Simulation summary

When ordered Sc2Te0.75Se0.25 (Amm2) is calculated with r2SCAN+SOC (remark: doubtful: it includes the strain energy of another functional's geometry), the energy of mixing ΔE_mix (reference states: Sc2Te and Sc2Se, both in space group I4/mmm) is 14.53 meV per atom. We ran r2SCAN+SOC on Sc4TeSe (Cmcm) (remark: doubtful: it includes the strain energy of another functional's geometry) and found that its energy of mixing ΔE_mix (reference states: Sc2Te and Sc2Se, both in space group I4/mmm) is 25.66 meV per atom.